Q: What does PBEsol give for PuGe3 (Pm-3m) (remark: not the ground state)?
A: The total magnetic moment per atom is 1.2 μB per atom.

Q: What does HSE06 give for Mn3Si2Te6 (P-31c) (at 6 GPa) (remark: not the ground state)?
A: The total magnetic moment per atom is 1.1 μB per atom.